First-principles data

According to r2SCAN+rVV10, HgTl2S2 (#139) has a density of 7.44 g/cm³, an energy above competing phases of 114 meV/atom and a cohesive energy of 2.56 eV/atom. At the r2SCAN level, Ta5Nb4Ni28 (C2/m) shows a density of 10.93 g/cm³, an energy above competing phases of 8 meV/atom, a cohesive energy of 5.59 eV/atom and a states at Fermi level of 0.43 per eV per atom. According to r2SCAN+rVV10, TiZr2S3Cl3 (#59) has a density of 3.69 g/cm³, an energy above competing phases of 30 meV/atom, a cohesive energy of 5.26 eV/atom and a states at Fermi level of 0.39 per eV per atom. According to r2SCAN+rVV10, Pb2SrO (#139) has a density of 8.96 g/cm³, an energy above competing phases of 54 meV/atom, a cohesive energy of 4.22 eV/atom and a states at Fermi level of 0.26 per eV per atom. According to r2SCAN, aluminum niobate (#109) has a density of 4.93 g/cm³, an energy above competing phases of 58 meV/atom and a cohesive energy of 6.60 eV/atom. According to r2SCAN, fluorite-type tin dioxide has a density of 7.69 g/cm³ and a cohesive energy of 4.57 eV/atom. Measurements on SnO2 (cassiterite, P42/mnm) find a density of 6.99 g/cm³ (pure material). Measurements on SnO2 (tetragonal, P42/mnm) find a cohesive energy of 4.7372 eV per atom (0 K). At the r2SCAN level, BiSbS3 (#11) shows a density of 4.77 g/cm³, an energy above competing phases of 29 meV/atom and a cohesive energy of 3.07 eV/atom. At the r2SCAN+U level, Ti2Li3O5 (#71) shows a density of 3.77 g/cm³, an energy above competing phases of 31 meV/atom and a states at Fermi level of 0.11 per eV per atom. At the r2SCAN level, Ta6AlSn (Pm-3) shows a density of 14.21 g/cm³, a cohesive energy of 6.93 eV/atom and a states at Fermi level of 1.436 per eV per atom. According to r2SCAN, Zr6Sc21N26 (#166) has a density of 4.95 g/cm³, an energy above competing phases of 8 meV/atom, a cohesive energy of 6.71 eV/atom and a states at Fermi level of 0.16 per eV per atom. According to r2SCAN, OsMoB4 (#51) has a density of 9.95 g/cm³, an energy above competing phases of -40 meV/atom, a cohesive energy of 6.80 eV/atom and a states at Fermi level of 0.17 per eV per atom. At the r2SCAN+rVV10 level, neodymium diselenide (#14) shows a density of 6.76 g/cm³ and an energy above competing phases of -3 meV/atom.